Calculated properties

BaIn2As2 (space group P21/m) by hybrid DFT (HSE06) -> calculated band gap 0.60 eV
sodium calcium iridium oxide (NaCa₃IrO₆) (space group R-3c, #167) by DFT (r2SCAN) -> sizes of spin moments (with spin-orbit coupling, Ir) 0.69 μB
potassium sodium silver phosphide (KNaAgP) (space group P2₁/m, #11) by r2SCAN+rVV10 -> nearest neighbours (Ag–P) 2.44 Å, nearest neighbours (Na–P) 2.96 Å, nearest neighbours (K–Na) 3.21 Å
intermetallic Ba₅MgAu₂ (space group I4/mcm, #140) by DFT (r2SCAN) -> plasma frequency 1.49 eV, rms Fermi velocity 2.03 ×10⁵ m/s, resistivity times mean free path 48.6 ×10⁻¹⁶ Ω m², lowest plasma frequency 1.40 eV, highest plasma frequency 1.54 eV, resistivity times mean free path along best axis 46.7 ×10⁻¹⁶ Ω m²
VTe₂ (vanadium ditelluride) (space group C2/m, #12) by r2SCAN+rVV10 -> elastic constant (C11) 90.6 GPa, elastic constant (C12) 27.2 GPa, elastic constant (C13) 24.7 GPa, elastic constant (C22) 88.3 GPa, elastic constant (C23) 23.6 GPa, elastic constant (C33) 34.6 GPa
Cd₂HF₁₀P (space group P-1, #2) by DFT (r2SCAN) -> electron mass (at 4° from a) 0.47 m_e, electron mass (at 26° from the normal to the ac plane) 0.55 m_e, electron mass (at 9° from [01−1]) 0.65 m_e
Co2Sn3 (space group R-3c) by DFT (r2SCAN) -> log moment slope with log volume 3.42, hydrostatic bulk modulus 86.1 GPa
intermetallic Zr₃Pt₃ZnAl₂ (space group Amm2, #38) by DFT (r2SCAN) -> interband ε2 (0.5 eV) 25, interband ε2 (0.75 eV) 30, interband ε2 (1 eV) 26, interband ε2 (1.25 eV) 22, interband ε2 (1.5 eV) 24, interband ε2 (2 eV) 31